Simulation summary

| crystal | symmetry | case | functional | remark | result |
|---|---|---|---|---|---|
| monoclinic ZrO2 | P21/c | Mn on Zr's site, charge +1, spin 2, about C1 symmetry, nucleus: O with 3 Zr at 2.05 to 2.19 Å, 4.1 Å from the atom with the most spin | r2SCAN on HSE06 geometries | in a test radical the isotropic part was over 25% off the all-electron value | isotropic ¹⁷O hyperfine coupling a -2.13 MHz; axial ¹⁷O hyperfine coupling b (A∥ = a + 2b) -1.99 MHz |
| monoclinic HfO2 | - | Sr at the Hf position neighboring an interstitial H atom, charge 0, spin 1/2, about C1 symmetry, nucleus: O with 2 Hf at 2.03 to 2.10 Å, 1 O at 2.08 Å and 1 Sr at 2.36 Å, with the most spin | DD-PBE0 on HSE06 geometries | this charge is never the stable one | isotropic ¹⁷O hyperfine coupling a -52.4 MHz; axial ¹⁷O hyperfine coupling b (A∥ = a + 2b) -89.9 MHz; quadrupole coupling eQVzz/h of ¹⁷O -8.99 MHz; net spin on the atom (in its Voronoi cell) 0.551 electrons |
| beta-Ga2O3 | C2/m | C on O's site next to Sn on Ga's site, charge 0, spin 1/2, on the Ga site with 6 O at a mean 2.00 Å and the O site with 3 Ga at a mean 1.87 Å, about Cs symmetry, nucleus: O with 3 Ga at 1.84 to 1.96 Å, 2.75 Å from the atom with the most spin | r2SCAN on HSE06 geometries | this charge is never the stable one; in a test radical the isotropic part was over 25% off the all-electron value | isotropic ¹⁷O hyperfine coupling a -33.7 MHz; axial ¹⁷O hyperfine coupling b (A∥ = a + 2b) -8.25 MHz |
| hafnon (HfSiO4) | - | N at the O position neighboring Y at the Hf position, charge 0, spin 1, about Cs symmetry, nucleus: O with 1 Si at 1.58 Å, 1 Hf at 2.13 Å and 1 Y at 2.38 Å, 2.61 Å from the atom with the most spin | HSE | - | isotropic ¹⁷O hyperfine coupling a -2.90 MHz; axial ¹⁷O hyperfine coupling b (A∥ = a + 2b) -2.71 MHz; quadrupole coupling eQVzz/h of ¹⁷O -3.14 MHz; field-gradient asymmetry η 0.54; net spin on the atom (in its Voronoi cell) 0.041 electrons; net s spin on the atom (in its PAW sphere) 0.001 electrons |